Computed values

BaSrHf2O6 (space group Pmm2) | HSE06@PBE | computed energy band gap 5.38 eV
InGaO3 (space group R32), [0001], [1-100] shear strain component = +3% | PBEsol | computed energy band gap 1.34 eV [experimental value: unstrained InGaO3 (β-Ga2O3 type, C2/m): band gap 3.3 eV (approximate)]